CuSc2P4O14 (P21/c, monoclinic) | r2SCAN meta-GGA | E_form -2.67 eV atom⁻¹
C10H10ClNO4 (P21/m, monoclinic) | r²SCAN+rVV10 | E_form -0.38 eV atom⁻¹
PtFeHf2 (P4/mmm, tetragonal) | r2SCAN meta-GGA | E_form -0.63 eV atom⁻¹
Al3FeY2 (R-3m, rhombohedral) | r2SCAN meta-GGA | E_form -0.43 eV atom⁻¹
AlPt7Ca2P3 (I-4m2, tetragonal) | r2SCAN meta-GGA | E_form -1.01 eV atom⁻¹
Tb2CeCs2Se6 (C2/m, monoclinic) | r²SCAN+rVV10 | E_form -1.99 eV atom⁻¹
VTi2Sr3O8 (P-3m1, trigonal) | r²SCAN+U | E_form -3.14 eV atom⁻¹
SrV2(PO4)2·2H2O (C2/m, monoclinic) | r²SCAN+U | E_form -2.22 eV atom⁻¹
Ga2Pt3NiSc2 (P3m1, trigonal) | r2SCAN meta-GGA | E_form -0.98 eV atom⁻¹
Cu2YBa2F11 (P32, trigonal) | r²SCAN+U | E_form -3.39 eV atom⁻¹
In3K2Br8 (C2/m, monoclinic) | r²SCAN+rVV10 | E_form -1.22 eV atom⁻¹
C9H15F3O3 (P63, hexagonal) | r²SCAN+rVV10 | E_form -0.48 eV atom⁻¹
PuCa2LiO6 (P21/c, monoclinic) | r²SCAN+U | E_form -2.81 eV atom⁻¹
Rb2GeVF6 (Fm-3m, cubic) | r²SCAN+U | E_form -2.75 eV atom⁻¹
ZnCo5Mn4 (P4/mmm, tetragonal) | r2SCAN meta-GGA | E_form -0.07 eV atom⁻¹
CdCu2SiSe3S (Cm, monoclinic) | r2SCAN meta-GGA | E_form -0.51 eV atom⁻¹
NiCo2Zr5 (I4/mcm, tetragonal) | r2SCAN meta-GGA | E_form -0.16 eV atom⁻¹
C11H9Cl2N3O5 (P-1, triclinic) | r²SCAN+rVV10 | E_form -0.18 eV atom⁻¹
TbNi2B2 (C2/c) | r2SCAN meta-GGA | E_form -0.60 eV atom⁻¹
Cu2Ni3Ge2 (R-3m, rhombohedral) | r2SCAN meta-GGA | E_form -0.13 eV atom⁻¹
Tb2Pb2O7 (Fd-3m, cubic) | r2SCAN meta-GGA | E_form -2.33 eV atom⁻¹
C6H16F2N2O6SU (P-1, triclinic) | r²SCAN+rVV10 | E_form -0.96 eV atom⁻¹
Rh3ScLa2Ge4 (P-4m2, tetragonal) | r2SCAN meta-GGA | E_form -0.91 eV atom⁻¹
SrPdZnSi2 (I-4m2) | r2SCAN meta-GGA | E_form -0.58 eV atom⁻¹
PuCeLi2F8 (I-4, tetragonal) | r²SCAN+U | E_form -3.92 eV atom⁻¹
C13H13F2NO5 (P-1) | r²SCAN+rVV10 | E_form -0.38 eV atom⁻¹
SnZnSr2S5 (Cmc21, orthorhombic) | r2SCAN meta-GGA | E_form -1.45 eV atom⁻¹
Rh3Y4Si (Pmm2, orthorhombic) | r2SCAN meta-GGA | E_form -0.84 eV atom⁻¹
Bi2SnPd9 (P4/mmm, tetragonal) | r2SCAN meta-GGA | E_form -0.31 eV atom⁻¹
Pd2YLiGe2 (P-3m1, trigonal) | r2SCAN meta-GGA | E_form -0.79 eV atom⁻¹
BiCaBaBr (R-3m, rhombohedral) | r²SCAN+rVV10 | E_form -1.65 eV atom⁻¹
V5Se8 (C2/m) | r2SCAN meta-GGA | E_form -0.98 eV atom⁻¹